Calculated properties

Q: What does r²SCAN+rVV10 give for NaAgIn4Pb [P4/nmm]?
A: The density is 7.56 g/cm3, the energy relative to competing phases is 25 meV per atom, the cohesive energy is 2.66 eV per atom and the electronic density of states at the Fermi level N(EF) is 0.38 per eV per atom.